When Ga$_\text{Pb}$ in rock-salt lead monoselenide (#225) is calculated with r2SCAN+rVV10, the QTAIM charge of the Ga atom with the defect in the +1 charge state is 1.10 e and the QTAIM charge of the Ga atom with the defect in the -1 charge state is 0.54 e.